Simulation summary

underdense amorphous InGaZnO4 of density 4.75 g/cm³, Zn atom (bonded to 3 O; to 4 O without the defect; 3.00 Å from the defect) at an O vacancy (charge +2; the missing O was bonded to 2 Ga and 1 Zn; nearest metals Ga at 2.5 Å, Ga at 2.9 Å, Zn at 3.0 Å, Ga at 3.6 Å and In at 3.8 Å) | DFT-r2SCAN (remark: not checked against measurements; a learned potential made the glass; without the cell's charged background, about 0.2 eV higher per unit of positive charge; with the core hole its sign may differ) | initial-state Zn 1s binding energy relative to the average for zinc in the defect-free film 0.20 eV | Zn 1s binding energy shift in the initial-state approximation, relative to the same atom without the defect 0.93 eV